crystal & symmetry & case & theory & remark & result & expt. \\
\hline
LaRu2Al2B & P4/mmm & Pt substituting for Ru, 1 in 8 & r2SCAN & - & density of states N(E) averaged over approximately EF ± 0.4 eV 0.359 states/eV per atom & - \\
caesium silver bismuth bromide double perovskite & - & - & HSE06@PBE & - & calculated band-gap energy 2.1 eV & band gap 1.95 eV (double perovskite, single crystal, indirect) \\
GaAlB2N4 & P3m1 & (11-20) surface, 5.8 Å film & PBE & - & surface formation energy 0.2 J/m² & - \\
BiSbTe3 & - & Sn substituting for Sb in a sheet, 1 in 4 & PBEsol & - & unit-cell parameter a 4.290 Å; unit-cell parameter b 7.434 Å; thickness t measured between outermost atomic centres 7.482 Å; ⟨d⟩ from the doped site to its 6 NNs 3.067 Å; relative change in area per atom -0.018 % & - \\
orthorhombic ordered In0.5Ga0.5P & Pmn2_1 & neutral phosphorus vacancy (V_P) (next to 1 Ga and 3 In), in-plane strain: -2.25% biaxial, plane: (001), cell size: 32 atoms, μi = μi(pure element) & r2SCAN & doubtful: it includes the strain energy of another functional's geometry & formation energy 2.7 eV & - \\
orthorhombic Nb2TaN3 (0 1 0) & Amm2 & thickness t = 5.9 Å & rev-vdW-DF2 & doubtful: it includes the strain energy of another functional's geometry & surface formation energy 3.3 J/m² & - \\
MgZn2Te3 & P3m1 & (11-20) surface, 8.9 Å film & PBE & - & average distance from each atom to its closest neighbor 2.656 Å; slab thickness d between the centres of the outermost atoms 7.393 Å; minimum distance between any two atoms 2.613 Å & - \\
Cd3SSe2 & I-4m2 & (100) surface, 4.3 Å film & r2SCAN & - & VBM depth below vacuum 6.0 eV & - \\
orthorhombic ordered Zr0.25Ti0.75O2 & Immm & - & LDA (VWN) & - & calculated band-gap energy 1.9 eV & - \\
trigonal AlScYN3 (11-20) & P3m1 & thickness t = 4.8 Å & PET-MAD-S 1.6 (machine-learned potential) & - & surface formation energy 2.6 J/m² & - \\
rhombohedral AlInCdO4 (11-20) & R3m & thickness t = 8.4 Å & PBE & - & VBM depth below vacuum 5.8 eV & - \\
monoclinic ordered Ga0.4Al0.6As (11-20) & Cm & thickness t = 4.0 Å & PBEsol & - & E_vac − E_CBM 3.8 eV & - \\
HfC & - & (001) film, about 9 Å thick, with Zr for the outermost Hf & RPBE & - & density of states N(E) averaged over approximately EF ± 0.2 eV 0.157 states/eV per atom & - \\
orthorhombic MgSnO2 & Aem2 & freestanding sheet, 2-layer & LDA & doubtful: the cell isn't fully relaxed & cleavage energy 0.4 J/m² & - \\
rhombohedral Pb3Si2GeCl18 & R32 & - & MACE-MPA-0+D3(BJ) (machine-learned potential) & - & highest Gamma-point phonon wavenumber of the calculated cell 373.7 cm-1 & - \\
CoPtNi & Imm2 & (010) surface, 5.4 Å film & PBEsol & - & average distance from each atom to its closest neighbor 2.479 Å; slab thickness d between the centres of the outermost atoms 3.592 Å; minimum distance between any two atoms 2.459 Å & - \\